Simulation summary

rev-vdW-DF2//r2SCAN+rVV10 gives the removal of one surface atom as HfCl4(g) on rearranged form of bare monoclinic HfO2(001), after replacing 2.8 O per nm² by 2 Cl each (1.05 nm² cell) (remark: not checked against measurements; a rebuilt layer, which a real surface needn't reach; an upper bound) an E<sub>rem</sub>, lowest value among the sites found, any ligands sourced from the surface of 4.27 eV.
rev-vdW-DF2//r2SCAN+rVV10 predicts that the removal of one surface atom as NH3(g) on GaN(0001) surface precovered with 3/4 ML OH and 1/4 ML H<sub>2</sub>O atop Ga, with 5.7 HCl per nm² then adsorbed (1.05 nm² supercell) (remark: not checked against measurements; a rebuilt layer, which a real surface needn't reach; an upper bound; the polar slab has an unscreened field; the starting surface has a lower form) has an E<sub>rem</sub>, lowest value among the sites found, any ligands sourced from the surface of 1.16 eV.
rev-vdW-DF2//r2SCAN+rVV10 gives the removal of one surface atom as SiCl(g) on initially bare Si0.5Ge0.5(100), with buckled dimers (p(2×2)), after adsorbing 0.8 HCl per nm² (1.23 nm² supercell) (remark: not checked against measurements; an upper bound; one random arrangement of the alloy) an E<sub>rem</sub>, lowest value among the sites found, any ligands sourced from the surface of 5.01 eV.
r2SCAN+rVV10 predicts that the removal of one surface atom as SiH3(g) on initially unpassivated, dimerized silicon (100) in the buckled p(2×2) structure, after adsorbing 13.5 hydrogen atoms per nm² (1.18 nm² supercell) (remark: not checked against measurements; a rebuilt layer, which a real surface needn't reach; an upper bound) has an E<sub>rem</sub>, lowest value among the sites found, any ligands sourced from the surface of 3.06 eV.
rev-vdW-DF2//r2SCAN+rVV10 predicts that the removal of one surface atom as PtCl2(g) on Cl-adsorbed Pt(110) (θ = 4.6 Cl/nm², initially adsorbate-free surface) (0.87 nm² supercell) (remark: not checked against measurements; an upper bound; its electronic state is in doubt; r2SCAN+rVV10's magnetism here may be an artefact) has an E<sub>rem</sub>, lowest value among the sites found, any ligands sourced from the surface of 4.98 eV.
rev-vdW-DF2//r2SCAN+rVV10 predicts that the removal of one surface atom as GaF3(g) on hydroxylated β-Ga2O3(010), with 5.8 terminal OH and 5.8 bridging OH per nm², after replacing 2.9 OH per nm² by F (1.37 nm² cell) (remark: not checked against measurements; an upper bound) has an E<sub>rem</sub>, lowest value among the sites found, any ligands sourced from the surface of 5.74 eV.
r2SCAN+rVV10 gives the removal of one surface atom as CuO(g) on O-adsorbed Cu(111) (θ = 27.3 O/nm², initially adsorbate-free surface) (0.66 nm² supercell) (remark: not checked against measurements; a rebuilt layer, which a real surface needn't reach; an upper bound) an E<sub>rem</sub>, lowest value among the sites found, any ligands sourced from the surface of 5.97 eV.
RPBE//r2SCAN+rVV10 predicts that the removal of one surface atom as Al(g) on I-adsorbed Al(111) (θ = 3.6 I/nm², initially adsorbate-free surface) (0.83 nm² supercell) (remark: not checked against measurements; an upper bound) has an E<sub>rem</sub>, lowest value among the sites found, any ligands sourced from the surface of 3.44 eV.
rev-vdW-DF2//r2SCAN+rVV10 predicts that the removal of one surface atom as AgI(g) on I-adsorbed Ag(111) (θ = 6.9 I/nm², initially adsorbate-free surface) (0.86 nm² supercell) (remark: not checked against measurements; a rebuilt layer, which a real surface needn't reach; an upper bound) has an E<sub>rem</sub>, lowest value among the sites found, any ligands sourced from the surface of 1.94 eV.
r2SCAN+rVV10 gives the removal of one surface atom as H2O(g) on initially pristine α-Al<sub>2</sub>O<sub>3</sub>(0001) with HF adsorbed at 15.3 nm⁻² (1.37 nm² supercell) (remark: not checked against measurements; a rebuilt layer, which a real surface needn't reach; an upper bound) an E<sub>rem</sub>, lowest value among the sites found, any ligands sourced from the surface of 2.76 eV.
r2SCAN+rVV10 predicts that the removal of one surface atom as ZrCl4(g) on hydroxylated monoclinic ZrO2(-111), with 4.5 bridging OH per nm², after adsorbing 4.5 HCl per nm² (1.33 nm² cell) (remark: not checked against measurements; a rebuilt layer, which a real surface needn't reach; an upper bound) has an E<sub>rem</sub>, lowest value among the sites found, any ligands sourced from the surface of 7.87 eV.
HSE06//r2SCAN+rVV10 gives the removal of one surface atom as GeCl(g) on HCl-adsorbed Ge(100) (θ = 3.1 HCl/nm², clean starting surface: p(2×2), buckled dimers) (1.28 nm² supercell) (remark: not checked against measurements; an upper bound) an E<sub>rem</sub>, lowest value among the sites found, any ligands sourced from the surface of 4.83 eV.
rev-vdW-DF2//r2SCAN+rVV10 gives the removal of one surface atom as TiF4(g) on initially bare TiN(100), after replacing 5.6 N per nm² by 3 F each (0.71 nm² cell) (remark: not checked against measurements; a rebuilt layer, which a real surface needn't reach; an upper bound) an E<sub>rem</sub>, lowest value among the sites found, any ligands sourced from the surface of 1.75 eV.
rev-vdW-DF2//r2SCAN+rVV10 gives the removal of one surface atom as RuO3(g) on O-adsorbed Ru(0001) (θ = 7.9 O/nm², initially adsorbate-free surface) (0.76 nm² supercell) (remark: not checked against measurements; an upper bound) an E<sub>rem</sub>, lowest value among the sites found, any ligands sourced from the surface of 8.24 eV.
HSE06//r2SCAN+rVV10 predicts that the removal of one surface atom as H2O(g) on HBr/MgO(100) (11.4 molecules nm⁻² adsorbed on the clean surface) (1.41 nm² supercell) (remark: not checked against measurements; a rebuilt layer, which a real surface needn't reach; an upper bound) has an E<sub>rem</sub>, lowest value among the sites found, any ligands sourced from the surface of 0.69 eV.
r2SCAN+rVV10 predicts that the removal of one surface atom as H2O(g) on hydroxylated wurtzite ZnO(0001) with 5.6 bridging OH per nm², after adsorbing 5.5 HCl per nm² (1.08 nm² supercell) (remark: not checked against measurements; a rebuilt layer, which a real surface needn't reach; an upper bound; the polar slab has an unscreened field) has an E<sub>rem</sub>, lowest value among the sites found, any ligands sourced from the surface of 1.14 eV.